{"formula": "zinc-blende CdTe", "sg": "F-43m", "case": "Ni on Cd's site, net spin 2 μB at charge 0 and 1 μB at charge -1", "xc": "DD-r2SCAN", "remark": "such barriers missed their lab check, and real ones can be far lower", "classical electron capture barrier at charge 0 from the configuration coordinate diagram [eV]": 0.08, "non-radiative electron-capture barrier by Marcus theory, starting from charge state 0 [eV]": 0.07, "ΔEb for h⁺ capture (Marcus), initial charge state -1 [eV]": 2.20}
{"formula": "amorphous indium gallium oxide with an atomic In:Ga ratio of 2:1", "case": "O atom (bonded to 4 In; 3.27 Å from the defect) at interstitial H (charge +1; as a hydroxyl; nearest metals In at 2.5 Å, Ga at 2.6 Å, In at 2.6 Å, Ga at 2.8 Å and In at 2.8 Å)", "xc": "LAK on r2SCAN geometries", "remark": "such values missed their lab check; a learned potential made the glass", "¹⁷O quadrupole coupling C_Q (eQV_zz/h) [MHz]": 3.78}
{"formula": "hydroxylated α-cristobalite SiO2(101) (single silanols, 4.9 OH/nm²)", "case": "band of the Mo-Cl stretch of Cl bonded to Mo (mixed with the skeletal bend at Mo bonded to three Cl and two O; one mode per cell) at the reacting site before the step O-MoOCl3* + H2S → O-MoOCl2(SH)* + HCl (earlier: MoOCl4 binds at O-H and loses Cl as HCl), cell area 1.6 nm²", "xc": "r2SCAN+rVV10", "remark": "such values missed their lab check in r2SCAN+rVV10; less sure, as it couples to atoms that were held", "harmonic vibrational wavenumber ν̃ [1/cm]": 323, "harmonic frequency with H replaced by D [1/cm]": 322}
{"formula": "Cu", "sg": "Fm-3m", "case": "ordered alloy with Au on 1 of 16 Cu sites, neutral Cu15Au cell of symmetry Im-3m, in tension along [110], other stresses relaxed", "xc": "r2SCAN", "volume change at 1% tensile strain [%]": 0.3, "volume change at 2.5% tensile strain [%]": 0.7, "volume change at 5% tensile strain [%]": 1.2, "volume change at 6.2% tensile strain [%]": 1.3, "volume change at 7.5% tensile strain [%]": 1.4, "volume change at 8.8% tensile strain [%]": 1.5}
{"formula": "SiH2I2 on acac-precovered (3.4 nm⁻²) Si-terminated CoSi2(111)", "case": "1.49 nm² cell, acac: acetylacetonate", "xc": "RPBE//rev-vdW-DF2", "remark": "the same calculation in rev-vdW-DF2 missed its lab check on clean surfaces; the surface itself rearranges; the layer rearranges into a lower form than its reference; the layer has a lower arrangement that the search missed; the clean surface's cell may differ in width", "ΔE_ads relative to the clean surface (positive = weaker adsorption) [eV]": -0.08}
{"formula": "hydroxylated monoclinic ZrO2(-111), with 4.5 bridging OH per nm²", "case": "C atom (bonded to 3 H and N; the higher in binding energy of 2 such) of intact adsorbed 1,3-dimethylimidazol-2-ylidene, coverage 0.75 per nm²", "xc": "r2SCAN ΔSCF on r2SCAN+rVV10 geometries", "remark": "not checked against measurements; a bond of the surface opens", "core-level C 1s binding-energy shift (relative to C bonded to 3 H and N in gaseous IMe) [eV]": -0.33, "initial-state part of the C 1s shift (relative to C bonded to 3 H and N in gaseous IMe) [eV]": 0.88, "final-state (screening) part of the C 1s shift (relative to C bonded to 3 H and N in gaseous IMe) [eV]": -1.21}
{"formula": "substrate-free SnO2 film (tetragonal rutile, P42/mnm) with (110) orientation and 4 layers of cations", "case": "2×1 slab model with a 43 Å² cross section, 2 NH3 added to each of its two faces", "xc": "r2SCAN+rVV10", "remark": "not checked against measurements; sensitive to the arrangement of H; the k-mesh can miss a band edge", "electron affinity from the bulk CBM, averaged over both surfaces [eV]": 3.81}
{"formula": "hexagonal Ru", "sg": "P63/mmc", "case": "pair of substitutional manganese (replacing ruthenium) and interstitial carbon atoms, cell with 96 lattice sites, defect–defect distance 1.97 Å, 4 bridging host atoms, C 5-fold coordinated to Ru", "xc": "r2SCAN", "remark": "not checked against measurements; the functionals find different magnetic states", "E_bind (> 0 attractive, < 0 repulsive) [eV]": 0.311}